Calculated properties

[TASK] O vacancy near the SiO2/polar-GaN interfaces, a-SiO2/GaN(000-1) N-face, interface 2, 2.7 Å into the a-SiO2, site bonded to 2 Si (remark: one site in one model; a metastable level in HSE06; the same calculation in HSE06 missed its lab check): transition level above valence band of GaN (+1/0) = 2.09 eV